First-principles data

Crystal, System, Method, Remark, Result
bond scission of adsorbed MoOCl3 that gives MoCl3* and O* on molybdenum (110), -, r2SCAN+rVV10//rev-vdW-DF2, this method puts whole depositions too far uphill, reaction energy for separately adsorbed reactants and products 0.18 eV
clean TiN (100) facet, "reaction MeSH → SMe* + H* (by S-H scission, on the surface's metal atoms; MeSH = methanethiol), in-plane cell area 1.16 nm²", optB88-vdW//r2SCAN+rVV10, not checked against measurements, "reaction energy with the products still adsorbed, referenced to the separated reactants -1.06 eV"